Calculated properties

We ran RPBE//rev-vdW-DF2 on MoO$_2$Br$_2$(ads) → MoO$_2$Br(ads) + Br(ads) on Mo(110) at an O precoverage of 10.7 nm⁻² (in-plane cell area 1.12 nm²) (remark: this method puts whole depositions too far uphill; the layer rearranges into a higher form than its reference, and a lower one may exist; it may split as it lands; the layer has a lower arrangement that the search missed) and found that its reaction energy for separately adsorbed reactants and products is -0.59 eV.
We ran r²SCAN+rVV10 on the etch step (*O)2ZrF2 + HF(g) + H2O(g) → (*O)ZrF3···*OH + H2O(g) (HF adding across the Zr-O back bond, with H2O as the proton's relay; once the site has reacted with 1 HF; Zr in place of the reacting Si atom; the site also has a dative bond to *OH) on α-cristobalite SiO2(101) with 4.9 single silanols per nm² (1.63 nm² cell) (remark: not checked against measurements) and found that its overall reaction energy (isolated reactants to isolated products) is -0.81 eV and its net energy change from separated reactants to separated products at the best site located is -0.89 eV.
We ran RPBE//r²SCAN+rVV10 on the ligand transfer F* + Al(CH3)3 → CH3* + AlF(CH3)2, which hands CH3 to a top La atom (originally bonded to 9 F) on LaF$_3$(0001) (surface area of 1.33 nm² per cell) (remark: not checked against measurements; the ligand ends on another atom) and found that its overall reaction energy, separated reactants to separated products is 1.03 eV and its energy to desorb the gaseous product is 0.19 eV.
When dissociation of adsorbed SiBr$_2$Cl into SiBrCl* and Br* on Si-terminated C54 TiSi$_2$(111) is calculated with optB88-vdW//rev-vdW-DF2 (remark: not checked against measurements), the reaction energy for separately adsorbed reactants and products is 0.00 eV.
We ran optB88-vdW//rev-vdW-DF2 on cyclo[C(C(CH$_2$)(CH$_3$))CH(O)CHC(CH$_2$)CHCH]_ad → cyclo[C(C(CH$_2$)$_2$)CH(O)CHC(CH$_2$)CHCH]_ad + H_ad on the (0001) surface of Ru (remark: not checked against measurements) and found that its reaction energy for separately adsorbed reactants and products is -0.60 eV.
When the reaction Si-H* + GeH4 → Si-GeH3* + H2 on 2×1 reconstruction of the Si$_{0.5}$Ge$_{0.5}$ (100) surface terminated with one hydrogen per dimerized atom (A = 1.22 nm² per cell) is calculated with r²SCAN+rVV10 (remark: not checked against measurements; one random arrangement of the alloy; other bonds change too), the E(adsorbed products) − E(separated reactants) is -0.33 eV, the overall reaction energy, separated reactants to separated products is -0.30 eV and the ΔE$_{des}$ (gaseous product) is 0.02 eV.
When the reaction Ge2H5* → GeH* + GeH4(g) (elimination from an adsorbed fragment; the group's GeH3 leaves with one of its own H atoms) at two bonded surface atoms (Si-Ge2H5 and Si-H) on otherwise H-terminated Si(110) (A = 1.25 nm² per surface cell) is calculated with HSE06-D3(BJ)//r²SCAN+rVV10 (remark: not checked against measurements), the energy of reaction to the separated products is 1.74 eV, the surface reaction energy excluding product desorption is 1.33 eV and the desorption energy of the volatile product is 0.41 eV.
When TiN(100), N/Ti-terminated: cyclo[CH$_2$CH$_2$CH$_2$CH$_2$CH$_2$]* → cyclo[CH$_2$CH$_2$CH$_2$CH$_2$CH]* + H* is calculated with rev-vdW-DF2 (remark: not checked against measurements), the reaction energy for separately adsorbed reactants and products is 1.01 eV.
When the reaction acetone → C3H5O* + H* (by C-H scission) on clean (110) surface of tungsten (A = 1.13 nm² per cell) is calculated with r²SCAN+rVV10 (remark: not checked against measurements), the E(adsorbed products) − E(separated reactants), with the surface annealed is -2.92 eV.
When the surface reaction CCC_ads → C2_ads + C$_{ads}$ over Ir(211) is calculated with r²SCAN+rVV10//rev-vdW-DF2 (remark: not checked against measurements), the reaction energy for separately adsorbed reactants and products is -0.91 eV.
When the reaction CCHCC* → CCHC* + C* on Rh(211) is calculated with r²SCAN+rVV10//rev-vdW-DF2 (remark: not checked against measurements; the slab's lower magnetic state isn't used), the reaction energy for separately adsorbed reactants and products is -0.74 eV.
We ran r²SCAN+rVV10 on the reaction N-H* + SiH3Cl → N-SiH3* + HCl on amorphous Si2N2O with 1.7 NH2, 3.4 OH and 3.4 NH per nm² (1.18 nm² cell) (remark: not checked against measurements; its edge-sharing tetrahedra may be unusually reactive; one patch of a glass that a learned potential made; the slab has a lower form) and found that its overall reaction energy, separated reactants to separated products is 0.39 eV.
We ran optB88-vdW//rev-vdW-DF2 on the reaction Ta((CH3)3CN)(N(CH3)2)3* → Ta((CH3)3CN)(CH3NCH2)(N(CH3)2)2* + H* on Si-terminated TaSi2(10-12) (remark: this method puts whole depositions too far uphill) and found that its reaction energy for separately adsorbed reactants and products is -0.10 eV.
We ran RPBE//rev-vdW-DF2 on the dissociation of adsorbed AlH(CH$_3$) into adsorbed AlH and CH$_3$ on the Al-terminated RuAl(100) surface (remark: this method puts whole depositions too far uphill) and found that its reaction energy for separately adsorbed reactants and products is 0.11 eV.
When the reaction RuO4 → RuO4* (in which the surface's Si-N bond parts) on amorphous Si3N4 with 4.3 NH2 and 4.3 NH per nm² (1.16 nm² cell) is calculated with rev-vdW-DF2//r²SCAN+rVV10 (remark: not checked against measurements; its edge-sharing tetrahedra may be unusually reactive; its electronic state is in doubt; one patch of a glass that a learned potential made; the slab has a lower form), the E(adsorbed products) − E(separated reactants), with the surface annealed is -0.91 eV.
When the cyclo[CH(SiI)CHCHCHCH](a) → cyclo[CH(Si)CHCHCHCH](a) + I(a) step on a NiSi$_2$(111) slab with Si termination is calculated with optB88-vdW//rev-vdW-DF2 (remark: not checked against measurements), the reaction energy for separately adsorbed reactants and products is -0.04 eV.